Simulation summary

Q: What does r2SCAN+rVV10 give for the reaction SiH3Cl(g) → SiH2Cl* + H* (dissociative adsorption) at neighbouring atoms of two dimers in one row (bare Si and bare Si) on otherwise H-terminated Si(001)-(2×1) (in-plane supercell area 2.36 nm²) (remark: this method missed its lab check on barriers; a barrierless path may exist)?
A: The barrier height referenced to the adsorbed state is 0.06 eV, the relative energy of the transition state (zero = separated reactants) is -0.27 eV, the backward reaction barrier is 2.25 eV and the overall reaction barrier, maximum energy rise from any state to a subsequent state is 0.06 eV.

Q: What does HSE give for F on O's site in amorphous Ga-Zn oxide (Ga:Zn = 1:1) (mean over sites) (remark: a learned potential made the glass; not checked against measurements; a lower hop is often missed; one hop doesn't show how mobile it is)?
A: The minimum single-hop activation energy for F migration, q = +1 is 1.57 eV.

Q: What does HSE06 on r2SCAN+rVV10 geometries give for Hf<sub>0.75</sub>Zr<sub>0.25</sub>O<sub>2</sub>:Ca (Pca2₁, 3.12% cation-site substitution, 1.56% of O sites vacant for charge balance) (fully relaxed, one Hf<sub>23</sub>Zr<sub>8</sub>CaO<sub>63</sub> SQS, lowest unconstrained polarization switching pathway found for 32 f.u.)?
A: The calculated band gap E<sub>g</sub> (at the transition state) is 5.55 eV.

Task: estimate the RPBE//rev-vdW-DF2 result for BH<sub>3</sub>* → BH<sub>2</sub>* + H* on Ru(10-15) with 2.4 Me-amd per nm² (1.69 nm² cell, Me-amd: N,N'-dimethylacetamidinate) (remark: the top lies below the separated reactants or products).
Answer: energy barrier for the surface reaction from the adsorbed initial state -0.26 eV and reverse barrier referenced to the products adsorbed separately -0.24 eV